DFT results

reactant complex of the gas-phase ligand exchange CuI + SiH3N(CH3)2 → Cu(N(CH3)2) + SiH3I, in the singlet electronic state; ωB97X-D3(BJ); r(Si–I) for the bond made in the reaction 4.94 angstrom; MBO(Si–I) for the bond formed during the reaction 0.00
tBuCOOH adsorbed on amorphous SiO2 with 4.1 OH per nm², 0.69 intact molecules per nm²; HSE06-D3//r2SCAN+rVV10 (remark: the same calculation in r2SCAN+rVV10 missed its lab check; one small patch, and a learned potential made the glass; the surface is metastable, as it has a lower form); ΔE_ads (negative means binding) -1.36 eV
HfO2 (polar orthorhombic, Pca2_1) co-doped with Al on 12.5% and Si on 6.25% of cation sites, with charge-compensating vacancies on 3.12% of the O sublattice, zero stress, one Hf26Al4Si2O62 special quasirandom structure (SQS); PBEsol (remark: not checked against measurements; uncertain, as one strain is very soft); B_VRH 181 GPa; G_VRH 75 GPa
wurtzite GaN doped with Hf (12.5% of cation sites), charge-compensated by cation vacancies (4.17% of cation sites), unstressed single-domain crystal, disorder represented by a single Ga40Hf6N48 quasirandom cell; LDA (remark: the same calculation in r2SCAN+rVV10 missed its lab check); d33 piezoelectric coefficient 6.7 pm/V; d31 piezoelectric coefficient -2.6 pm/V; d15 piezoelectric coefficient -3.3 pm/V; thin-film piezoelectric coefficient d33,f along c, substrate-clamped 4.81 pm/V
gas-phase reaction Al(dmap)I2 → Al(CH3)I2 + CH3N(CH3)CH2CHO, dmap: 1-dimethylamino-2-propoxide; r2SCAN+rVV10//PBE0-D3(BJ) (remark: not checked against measurements); reaction enthalpy ΔrH at T = 298 K 300.4 kJ/mol
gas-phase dissociative ionization e⁻ + InMe2(vinyl) → InMe(vinyl)⁺ + CH3 + 2 e⁻; ωB97M-V//ωB97X-D3(BJ) (remark: not checked against measurements); thermodynamic threshold energy at 0 K 8.65 eV
Ne + Cd system (two neutral atoms in free space), sign convention: + for a positive Cd end, state: lowest found; scalar-relativistic r2SCAN; electric dipole moment at an internuclear distance of 1.1 Å -4.72 D; electric dipole moment at an internuclear distance of 1.2 Å -4.82 D; electric dipole moment at an internuclear distance of 1.3 Å -4.48 D; electric dipole moment at an internuclear distance of 1.4 Å -4.09 D; electric dipole moment at an internuclear distance of 1.5 Å -3.72 D; electric dipole moment at an internuclear distance of 1.6 Å -3.36 D
am-InGaZnO4, O atom (bonded to 1 In, 1 Ga and 1 Zn; to 1 In, 1 Ga and 2 Zn without the defect; 2.86 Å from the defect) at interstitial H (charge +1; as a hydroxyl; nearest metals In at 2.6 Å, Ga at 2.7 Å, Zn at 2.7 Å, Zn at 2.8 Å and Ga at 3.0 Å); LAK on r2SCAN geometries (remark: such values missed their lab check; a learned potential made the glass); ¹⁷O quadrupole coupling constant (C_Q) 5.59 MHz
amorphous In-Ga-Zn-O (In:Ga:Zn = 3:1:2), O atom (bonded to 3 In and 1 Zn; 3.10 Å from the defect) at an O vacancy holding one H (charge +1; as H on metal; the missing O was bonded to 2 In, 1 Ga and 1 Zn; nearest metals In at 2.0 Å, In at 2.2 Å, Ga at 2.3 Å, Zn at 2.9 Å and Ga at 3.3 Å); r2SCAN (remark: such values missed their lab check; a learned potential made the glass); ¹⁷O quadrupole coupling constant (C_Q) 2.56 MHz; η (EFG) 0.47
clean m-HfO2(-111) surface with an adsorbed Rh_4 cluster, prior to any reaction with the substrate; r2SCAN+rVV10 (remark: this method missed its lab check); energy of the heaped or upright form less the flat-lying form -0.42 eV
amorphous In-Ga-Zn oxide (In:Ga:Zn = 2:1:1), O atom (bonded to 2 In and 1 Ga at 1.89 to 2.11 Å), defect-free, quenched sample 6; r2SCAN (remark: such values missed their lab check; a learned potential made the glass); ¹⁷O quadrupole coupling constant (C_Q) 3.94 MHz; η (EFG) 0.73
gaseous Ta(NtBu)Cl3, name: (tert-butylimido)trichlorotantalum; ωB97M-V//ωB97X-D3(BJ); N 2p character of the orbital vacated on vertical ionization 50 %; Ta 5d character of the orbital vacated on vertical ionization 16 %; Cl 3p character of the orbital vacated on vertical ionization 15 %; C 2p character of the orbital vacated on vertical ionization 13 %; r_rms (ionized orbital, vertical ionization) 1.9 angstrom